Computed values

r²SCAN predicts that tetragonal V2In in I4/mmm, tetragonal (ε_[001] = +3%, uniaxial) has a volume of 16.1 Å³/atom. BEEF-vdW gives TiInSeS in R3m (on the lattice of ZrInSeS) a computed VBM–CBM gap of 0.00 eV. GGA-PBEsol predicts that Ga5P4As in Imm2 has a volume of 20.6 Å³/atom. DFT-LDA gives tetragonal MgNbGa2 in P4/mmm, tetragonal a DOS within ~0.2 eV of EF of 0.550 states/eV per atom and a mean carrier speed at the Fermi energy of 5.169 10⁵ m/s. PET-OMAD-S (machine-learned potential) gives hexagonal TiW3N4 in P-6m2, hexagonal a volume of 9.9 Å³/atom. MS2 gives L12 Cu3Ag in Pm-3m (remark: doubtful) a mean carrier speed at the Fermi energy of 8.439 10⁵ m/s. r²SCAN predicts that BaSrIn4O8 in P-31m (remark: doubtful) has an orientationally averaged effective hole mass (harmonic average) of 3.211 m₀. PET-MAD-S 1.6 (machine-learned potential) gives GeSnSSe in R-3m a B0 of 56 GPa.